First-principles data

According to HSE06 hybrid DFT, a Si atom (bonded to 3 O at 1.61 to 1.62 Å and 1 Si at 2.29 Å; 0.5 Å into the Si from the interface) in a stack of (110)Si/SiO2 structure (model no. 2) (remark: one small model of the interface) has a q_IAO(Si) in the ground state of 1.46 e.